compound  symmetry  method  remark  mixing enthalpy with respect to Immm BaZn2O3 and Immm BaCd2O3 [meV/atom]
Ba2ZnCd3O6  C2  MACE-MPA-0 (machine-learned potential)  doubtful: the cell and its end members may not have kept one structure  12.95